DFT results

At the hybrid DFT (HSE06) level, the V_F-Na_Ca complex in CaF2 (space group #225) (in its lowest form at each charge) (remark: the supercell may bias an open shell's anisotropy; not checked against measurements) shows a defect level E(+1/0) − Ev, hydrostatic strain with ΔV/V₀ = -1.5% of 0.723 eV, a defect level E(+1/0) − Ev, hydrostatic strain with ΔV/V₀ = +1.5% of 0.751 eV, a charge transition level ε(+1/0) relative to the VBM at -2% biaxial strain in the (001) plane, most favorable defect orientation of 0.702 eV, a charge transition level ε(+1/0) relative to the VBM at +2% biaxial strain in the (001) plane, most favorable defect orientation of 0.742 eV, a thermodynamic transition level (+1/0) relative to the valence band maximum, uniaxial stress along [110] giving -1% strain, energetically preferred orientation of 0.740 eV and a thermodynamic transition level (+1/0) relative to the valence band maximum, uniaxial stress along [110] giving +1% strain, energetically preferred orientation of 0.741 eV.
According to hybrid DFT (HSE06), the O_i-Hf_In complex in cubic In2O3 (in its lowest form at each charge) (remark: the pair may not be bound; the supercell may bias an open shell's anisotropy; not checked against measurements) has a defect level E(+2/+1) − Ev, hydrostatic strain with ΔV/V₀ = -1.5% of 0.232 eV, a defect level E(+2/+1) − Ev, hydrostatic strain with ΔV/V₀ = +1.5% of 0.334 eV, a charge transition level ε(+2/+1) relative to the VBM at -2% biaxial strain in the (001) plane, most favorable defect orientation of 0.198 eV, a charge transition level ε(+2/+1) relative to the VBM at +2% biaxial strain in the (001) plane, most favorable defect orientation of 0.334 eV, a thermodynamic transition level (+2/+1) relative to the valence band maximum, uniaxial stress along [110] giving -1% strain, energetically preferred orientation of 0.269 eV and a thermodynamic transition level (+2/+1) relative to the valence band maximum, uniaxial stress along [110] giving +1% strain, energetically preferred orientation of 0.298 eV.